First-principles data

Calculations on the (110) facet of CoRbSe$_{2}$ (space group #15) with r²SCAN+rVV10 yield a work function of 3.62 eV.
Calculations on the (10-1) surface of NiRhBi4 (space group P2/m) (no spin) with r²SCAN yield a work function of 4.07 eV.
With r²SCAN, we obtain for the (102) surface of SrPd2As2 (space group P4/mmm) a work function of 3.93 eV.
Calculations on the (011) facet of Ta$_{3}$TiSi$_{2}$ (space group #22) with r²SCAN yield a work function of 3.85 eV.